At the PBE level, Co1 Rh1 (space group R-3m) shows an average volume per atom of 13 Å3/atom.

According to PBE, the (11-20) surface of CdHgSTe (space group P3m1) (8.7 Å film) has a VBM depth below vacuum of 5.4 eV.

At the PBE level, the (010) surface of Zr2NiP (space group P21/m) (3.6 Å film) shows a surface energy γ of 2.0 J/m^2.

According to PBE, WMoO6 (space group Pm) (remark: doubtful) has a CBM effective mass of 0.75 m0.

At the r²SCAN level, an antimony substitutional on tin (Sb_Sn) (4-fold site) in tritin tetranitride (space group I4_1/amd) (1 of 12 replaced) shows a lattice parameter a of 6.424 angstrom, a c-axis length of 9.076 angstrom, an average distance from the dopant site to its 4 nearest neighbors of 2.119 angstrom and an atomic volume change ΔΩ/Ω0 of 1.208 %.

According to RPBE, a lithium metagermanate(1 0 0) slab (space group Cmc2_1) (14.4 Å slab) (remark: doubtful: it includes the strain energy of another functional's geometry) has a surface energy γ of 0.4 J/m^2.

According to PBE, a neutral native silver interstitial (Ag_i) in rock-salt silver monochloride (space group Fm-3m) (Ag-rich case, periodic cell with 32 atoms) has a defect formation enthalpy ΔHf of 1.6 eV.

According to PBE, Co3 Ni3 P4 (space group Pmm2) has an average volume per atom of 12 Å3/atom.

At the MEAM (force field) level, a face-centered cubic iridium(0 0 1) slab (7.7 Å slab) shows a surface energy γ of 2.9 J/m^2.

In the lab, ZrO2 (phase not stated) shows an electron affinity of 2.5 eV. According to PBEsol, the (001) surface of anatase-type ZrO2 (space group I41/amd) (5.4 Å film) has a CBM depth below vacuum of 2.5 eV.

At the r²SCAN level, a Hf1 O4 Sn1(1 1 0) slab (space group I4_1md) (4.8 Å slab) shows an avg. NN distance rNN of 1.971 angstrom, a slab thickness between the outermost nuclei of 4.423 angstrom and a minimum distance between any two atoms of 1.947 angstrom.

At the optB88-vdW level, a sheet of NbSSe (space group R3m) (2 layers) (remark: doubtful) shows a vacuum work function of 5.9 eV.

At the PBEsol level, the (010) surface of InAl2GaAs3Sb (space group Cm) (4.2 Å film) shows a CBM depth below vacuum of 3.7 eV.

At the PBEsol level, a Nb1 O5 Ta1(0 1 0) slab (space group Cm) (9.6 Å slab) shows a VBM depth below vacuum of 6.2 eV.

According to r²SCAN+rVV10, a Nb1 Ru5 Ti4(1 0 1) slab (space group P4/m) (11.2 Å slab) has a DOS within ~0.2 eV of EF of 0.617 states/eV per atom.

At the PBE level, a Ca1 Ge2 Ni2(1 0 0) slab (space group I4/mmm) (4.0 Å slab) shows a vacuum work function of 3.7 eV.

At the PET-MAD-S 1.6 (machine-learned potential) level, the (010) surface of In3AlAs4 (space group Cm) (4.2 Å film) shows a surface energy γ of 0.5 J/m^2.

According to PBEsol, the (001) surface of CoPt (space group C2/m) (8.8 Å film) has a vacuum work function of 5.4 eV.

At the PBEsol level, a Co1 Mn1 Ni1 Pd1(1 1 0) slab (space group Pmm2) (8.5 Å slab) shows a surface energy γ of 2.0 J/m^2.

At the LDA level, Sb substituting for As (site 3 of 8) in As4P (space group Cm) (1 in 24) shows a substitutional energy of 0.2 eV.

At the rev-vdW-DF2 level, Pt1 Se2 Te2 Ti1 (space group Cm) shows a computed Eg of 0.0 eV.

At the PBE level, an indium monobismuthide(1 0 0) slab (space group P4/nmm) (9.7 Å slab) shows a vacuum work function of 4.0 eV.

In the lab, SnSe2 (P-3m1) shows a formation enthalpy of -121.34 kJ/mol. At the PET-OMat-S (machine-learned potential) level, 1T-stannic selenide (remark: doubtful: it includes the strain energy of another functional's geometry) shows a formation energy from the elements of -0.3 eV/atom.

According to PBEsol, an As1 B3 Sb2(1 0 0) slab (space group Imm2) (7.2 Å slab) has a surface energy γ of 1.4 J/m^2.

At the PBE level, Co1 Fe2 Pd1 (space group P4/mmm) shows a stiffness matrix element C12 of 89.40 GPa, a stiffness matrix element C13 of 150.2 GPa, a stiffness matrix element C33 of 237.8 GPa, a stiffness matrix element C44 of 94.48 GPa and a largest on-site spin moment of 2.872 μB.

According to PBEsol, Ga2 Ge1 Mg1 N4 (space group I-4) has a lattice parameter a of 4.504 angstrom and a c-axis length of 9.098 angstrom.

At the PBE+D3(BJ) level, Si substituting for Al in InAlO3 (space group R3c) (1 in 8) (remark: doubtful: it includes the strain energy of another functional's geometry) shows a substitutional energy of 2.4 eV.

According to PW91, a face-centered cubic copper(1 1 1) slab (12.6 Å slab) has a DOS within ~0.2 eV of EF of 0.318 states/eV per atom.

At the LDA level, a magnesium substitutional on silicon (Mg_Si) (site 1 of 6) in ordered Si0.5Sn0.5 (space group P3m1) (5.56% Mg-doped) (remark: doubtful: the cell isn't fully relaxed) shows a DOS within ~0.4 eV of EF of 0.207 states/eV per atom.

According to r²SCAN, a neutral In vacancy in AgInTe2 (space group R3m) (28-atom cell, from the pure elements) (remark: doubtful: it includes the strain energy of another functional's geometry) has a defect formation enthalpy ΔHf of 1.9 eV.

At the rVV10 level, an atomically thin sheet of zinc tungsten oxide (space group C2/c) (1L nanosheet) shows a cleavage energy Ecl of 0.4 J/m^2.

At the PBEsol level, an In1 N3 Sc2(10-10) slab (space group P-3m1) (5.6 Å slab) shows a CBM depth below vacuum of 3.5 eV.